Calculated properties

Compound  Symmetry  Method  Heat of formation [eV atom⁻¹]
Co2ClF3  P2/m, #10  r²SCAN+U+rVV10  -1.99
CoGaGe2  P-3m1, #164  r2SCAN meta-GGA  -0.04